Calculated properties

VCo3 in Pm-3m, Zr substituting for V, 1 in 8 by DFT (r2SCAN) => substitution energy E_sub 0.45 eV
ZnAl₂GeN₄ in I-42m, Bi replacing Zn, sublattice concentration 1/5 by hybrid DFT (HSE06) => substitution energy E_sub 6.64 eV
CdInAlSe₄ in I-4, Cl replacing Se, sublattice concentration 1/20 by DFT-LDA (remark: doubtful: it includes the strain energy of another functional's geometry) => substitution energy E_sub 0.12 eV
niobium monosulfide (NbS) in P-3m1, I replacing S, sublattice concentration 1/18 by DFT (PBEsol) => substitution energy E_sub 3.68 eV
HfNbNiGe₂ in C2/m, Ti replacing Hf, sublattice concentration 1/6 by SOGGA (remark: doubtful: it includes the strain energy of another functional's geometry) => substitution energy E_sub 0.29 eV
Y₅Zn₂Bi in I4/mcm, In replacing Zn, sublattice concentration 1/8 by DFT (r2SCAN) => substitution energy E_sub -0.43 eV
Hf₂ZrNbS₈ in P3m1, P replacing S (site 1 of 8), sublattice concentration 1/24 by vdW-DF2 (remark: doubtful: it includes the strain energy of another functional's geometry) => substitution energy E_sub 2.82 eV
AgHg2GaSe4 in I-42m, In substituting for Hg, 1 in 8 by hybrid DFT (HSE06) (remark: doubtful: it includes the strain energy of another functional's geometry) => substitution energy E_sub -0.03 eV
In₄GaAl₃N₈ in Pm, Cd replacing In (site 2 of 4), sublattice concentration 1/8 by r2SCAN+rVV10 => substitution energy E_sub 2.33 eV
zinc metavanadate (ZnV₂O₆) in C2, Cr replacing Zn, sublattice concentration 1/4 by DFT (PBEsol) (remark: doubtful: this method may have relaxed the cell to another structure than the given one) => substitution energy E_sub -0.75 eV
CdHgTe₂ in P3m1, Cu replacing Cd (site 3 of 3), sublattice concentration 1/9 by DFT (r2SCAN) => substitution energy E_sub 1.32 eV
BiSb2Te3 in P-3m1, Se substituting for Te (next to 3 Sb), 1 in 24 by r2SCAN+D3(BJ) => substitution energy E_sub -0.12 eV
Ti5In2Bi in I4/mmm, Ag substituting for In, 1 in 8 by PET-OMAD-S (machine-learned potential) => substitution energy E_sub 0.20 eV
cubic trivanadium silicide, Ru replacing vanadium, sublattice concentration 1/24 by DFT (PBEsol) => substitution energy E_sub -1.03 eV
InGaAl₂O₆ in R-3, Cd replacing In, sublattice concentration 1/4 by r2SCAN+rVV10 => substitution energy E_sub 3.30 eV
cubic niobium-tin, Mo replacing Sn, sublattice concentration 1/8 by SCAN+rVV10 (remark: doubtful: it includes the strain energy of another functional's geometry) => substitution energy E_sub 0.57 eV
TiPd₂ in I4/mmm, Cd replacing Ti, sublattice concentration 1/9 by hybrid DFT (HSE06) => substitution energy E_sub 1.44 eV
Pt3In in C2/m, Sn substituting for In, 1 in 8 by r2SCAN+rVV10+SOC (remark: doubtful: it includes the strain energy of another functional's geometry) => substitution energy E_sub 0.30 eV
Cu3SbS4 in Pmn21, Pd substituting for Sb, 1 in 4 by hybrid DFT (HSE06) (remark: doubtful: it includes the strain energy of another functional's geometry) => substitution energy E_sub 1.98 eV
EuAgP in P6₃/mmc, Sb replacing P, sublattice concentration 1/8 by DFT (PBEsol) => substitution energy E_sub 0.55 eV
Y₂CuAl₃ in P3m1, Ni replacing Cu, sublattice concentration 1/4 by hybrid DFT (HSE06) (remark: doubtful: it includes the strain energy of another functional's geometry) => substitution energy E_sub 0.01 eV
Zn6S5Te in R3, Cl substituting for S (site 3 of 3), 1 in 20 by r2SCAN+D3(BJ)-ATM (remark: doubtful: it includes the strain energy of another functional's geometry) => substitution energy E_sub 1.97 eV
HfTa₃V₄C₈ in Pm, Mo replacing vanadium (site 2 of 4), sublattice concentration 1/8 by DFT (r2SCAN) => substitution energy E_sub 1.13 eV
thortveitite-type calcium pyroarsenate, P replacing As, sublattice concentration 1/6 by DFT (PBEsol) (remark: doubtful: two programs disagree under PBEsol) => substitution energy E_sub -3.81 eV
magnesium germanium nitride (MgGeN₂) in I-42d, As replacing N, sublattice concentration 1/20 by revTPSS (remark: doubtful: it includes the strain energy of another functional's geometry) => substitution energy E_sub 2.52 eV
HfIrCu₄ in F-43m, Au replacing Ir, sublattice concentration 1/4 by DFT (PBEsol) => substitution energy E_sub -0.37 eV
CdI2-type zirconium ditelluride, Lu replacing Zr, sublattice concentration 1/9 by optB88-vdW (remark: doubtful: it includes the strain energy of another functional's geometry) => substitution energy E_sub -0.50 eV
TiRuRhAl in F-43m, Zn substituting for Al, 1 in 8 by vdW-DF-cx (remark: doubtful: it includes the strain energy of another functional's geometry) => substitution energy E_sub 1.42 eV
Sc₄Ru₃Pd in P4/mmm, Cu replacing Pd, sublattice concentration 1/4 by DFT (r2SCAN) => substitution energy E_sub 1.21 eV
La₂Pd₄GaAl₃ in C222, Hf replacing La, sublattice concentration 1/6 by MACE-MPA-0 (machine-learned potential) (remark: doubtful) => substitution energy E_sub 1.57 eV
Cr₂₃C₆ in Fm-3m, Ge replacing Cr (12-fold site), sublattice concentration 1/23 by DFT-LDA => substitution energy E_sub -0.85 eV
Sr2Zn4GeSi3 in P-4m2, In substituting for Si (4-fold site), 1 in 12 by DFT (PBEsol) => substitution energy E_sub 0.05 eV